Task: estimate the r²SCAN+rVV10 result for LaHICl (P63mc) (at 600 K).
Answer: median speed (heat carriers along the worst direction) 1.3 km/s and median lifetime (heat carriers along the worst direction) 29 ps

Q: What does r²SCAN+SOC give for TbP (Fm-3m) (remark: The undoped crystal's own electrons and holes change the coefficient by 10 μV/K or more up to 10²⁰ per cm³ at 300 K, up to 10²¹ at 600 K and up to 10²¹ at 900 K, and the second set's often at heavier doping and lower temperature too. Those values, of which some even have their sign reversed, hang on the overlap, and on giving electrons and holes the same relaxation time. r2SCAN can close a real gap. In the DFT code and without spin-orbit coupling, HSE06 gives these bands no gap)?
A: The undoped conductivity over relaxation time (300 K) is 75 ×10¹⁸ per Ω m s, the undoped conductivity over relaxation time (600 K) is 77 ×10¹⁸ per Ω m s and the undoped conductivity over relaxation time (900 K) is 80 ×10¹⁸ per Ω m s.

Q: What does r²SCAN give for bixbyite-type Al$_{2}$O$_{3}$?
A: The highest polar longitudinal frequency is 886 cm-1.

Task: estimate the r²SCAN result for Mg$_{2}$CdO$_{3}$ (Cc).
Answer: percent change of axes for 1 percent of volume (a) 0.34, percent change of axes for 1 percent of volume (b) 0.31 and percent change of axes for 1 percent of volume (c) 0.38